| compound | system | method | remark | result |
|---|---|---|---|---|
| α-cristobalite SiO₂(101) with 4.9 single Si-OH groups per nm² | reaction O-SiMe3* + SiH2Cl2 → O-SiH2Cl* + SiMe3Cl (inhibitor's displacement; following O-H* + SiMe3(NMe2) → O-SiMe3* + HNMe2; the grafted Si is bonded to one O of the surface), 1.63 nm² cell | transition-state theory on ωB97M-V//r2SCAN+rVV10 with a CCSD(T) cluster correction | not checked against measurements | log10 of the reaction rate per free site in s⁻¹ from the gas at 1 Torr and 100 °C -28.4; log10 of the reaction rate per free site in s⁻¹ from the gas at 1 Torr and 200 °C -22.5; log10 of the reaction rate per free site in s⁻¹ from the gas at 1 Torr and 300 °C -18.7; log10 of the reaction rate per free site in s⁻¹ from the gas at 1 Torr and 400 °C -16.0; common logarithm of the rate constant in s⁻¹ for the adsorbed reactant to cross the barrier at 100 °C -22.6; common logarithm of the rate constant in s⁻¹ for the adsorbed reactant to cross the barrier at 200 °C -15.6 |
| Cl-terminated Si(100)-(2×1), one Cl per dimer atom | etch step (*Si)2GeCl2 + Cl2(g) → (*Si)GeCl3 + *SiCl (Cl2 breaking the Ge-Si back bond; once the site has reacted with 1 Cl2; Ge in place of the reacting Si atom), 1.18 nm² cell | transition-state theory on HSE06-D3(BJ)//r2SCAN+rVV10 with a ωB97M-V cluster correction | r2SCAN+rVV10 missed its lab check on barriers; a lower path may exist; includes the strain of a crowded layer | log10 of the reaction rate per free site (s⁻¹) from the gas at 1 Torr and 25 °C -11.2; log10 of the reaction rate per free site (s⁻¹) from the gas at 1 Torr and 250 °C -5.5; log10 of the reaction rate per free site (s⁻¹) from the gas at 1 Torr and 600 °C -2.3; lg(k/s⁻¹) at 25 °C, reactant already adsorbed -4.0; lg(k/s⁻¹) at 250 °C, reactant already adsorbed 2.6 |